Simulation summary

Calculations on the (100) surface of Ca2MgAsSb [Cmc21] (4.4 Å film) with HSE06 yield an ionization energy of 3.8 eV. Calculations on the (100) surface plane of matlockite-type BaFCl [P4/nmm] (4.4 Å slab) with r2SCAN yield an ionization energy of 7.5 eV.